When rhombohedral AcBO3 (R3m, rhombohedral) is calculated with DFT (r2SCAN), the density is 7.16 g/cm³ and the cohesive energy is 6.95 eV/atom. We ran r²SCAN+rVV10 on tetragonal LiAlSnSe4 (I-4, tetragonal) and found that its density is 4.27 g/cm³, its energy above competing phases is 29 meV/atom and its cohesive energy is 3.68 eV/atom.